According to PBEsol, a sheet of Sn3S4Se2 has an IP of 6.15 eV.

According to MACE-MPA-0 (machine-learned potential), neutral interstitial Al in ZnAl2Se4 (zinc aluminum selenide) (P-42m) (56-atom host supercell, chemical potentials taken from the elemental phases) has a defect formation enthalpy ΔHf of 1.77 eV.